Calculated properties

intermetallic NaLa in No. 164; r²SCAN; net spin moment: 0.0 μ_B/atom
La₂ON(101̄7) surface in No. 166; r²SCAN; specific surface energy: 0.9 J/m^2